[r2SCAN+U+rVV10] Tl2CdMnCl6 (R-3): electron effective mass = 0.51 m_0
[r²SCAN] Ca5MnN5 (Pbcm): electron effective mass = 2.10 m_0
[r²SCAN] NaCo5S8 (C2/m): electron effective mass = 1.40 m_0
[r2SCAN+U] ordered Na0.5Li0.5CeBr4 (P2/m): electron effective mass = 27.00 m_0
[r2SCAN+rVV10] Br6Cs2Cu2Ge (C2/m): electron effective mass = 0.24 m_0
[r2SCAN+U] BaV2F6 (P-31m): electron effective mass = 0.57 m_0
[r2SCAN+rVV10] ordered Na0.2Li0.8I (I4/mmm): electron effective mass = 0.47 m_0
[r2SCAN+U] AcCo4O8 (C2/m): electron effective mass = 8.60 m_0
[r²SCAN] Eu5(BO3)3F (Pnma): electron effective mass = 0.68 m_0
[r2SCAN+U+rVV10] Mn5TiO12 (C2/m): electron effective mass = 1.50 m_0
[r2SCAN+rVV10] MgNa2Se6Sn2 (C2/m): electron effective mass = 0.62 m_0
[r²SCAN] FKMoO3 (P2_1/m): electron effective mass = 3.40 m_0
[r²SCAN] LaScO3 (lanthanum scandate) (I4/mcm): electron effective mass = 0.84 m_0
[r²SCAN] Li8O6Rh (R-3): electron effective mass = 18.00 m_0
[r²SCAN] MgO6TeZn2 (C2/c): electron effective mass = 0.33 m_0
[r²SCAN] Na2O6PtTl2 (C2/m): electron effective mass = 0.57 m_0